Crystal & Symmetry & Case & Method & Lowest optical phonon at the zone centre (negative if imaginary) [cm⁻¹] \\
\hline
Ba4SiGeTe4Se4 & Pm & - & MACE-MPA-0 (machine-learned potential) & -43.58 \\
L10 AuCu & P4/mmm & uniaxial [100] strain of +2% & PBEsol & 145.5 \\
Ge$_3$C & P$\bar{6}$m2 & - & PBEsol & 49.27 \\
CsAgH$_2$I$_4$ & I422 & - & LDA & -72.89 \\